First-principles data

Q: What does r²SCAN0 give for In2Al4As5Sb (P3m1) (+1% biaxial strain in the (0001) plane)?
A: The theoretical band gap is 2.1 eV.

Q: What does OFR2 give for Co3Al2 (P4/mmm) (+1% equibiaxial strain in (001))?
A: The theoretical band gap is 0.0 eV.